Calculated properties

crystal & space group & case & functional & HSE06 band gap with 10% exact exchange [eV] \\
\hline
InV$_2$O$_5$ & C2/c, No. 15 & share: 10 & HSE06 with 10% exact exchange & 0.00 \\